When MnFeGaSe4 (space group I-4, tetragonal) is calculated with r²SCAN, the ρ_calc is 4.77 g/cm3 and the E_coh is 3.62 eV per atom.

When Au2BrCl (space group C2/m, monoclinic) is calculated with r²SCAN+rVV10, the ρ_calc is 8.44 g/cm3, the energy relative to competing phases is 37 meV atom⁻¹ and the E_coh is 2.78 eV per atom.